At the HSE06 level, Zr on Hf's site next to interstitial Cu in monoclinic HfO2 (P21/c) (charge +2, spin 1/2, about C1 symmetry, nucleus: Cu with 4 O at 1.90 to 1.91 Å and 2 Hf at 2.55 Å, part of the defect and with the most spin) (remark: not checked against measurements) shows a ⁶³Cu quadrupole coupling constant C_Q of 17.4 MHz and an asymmetry parameter η of 0.08.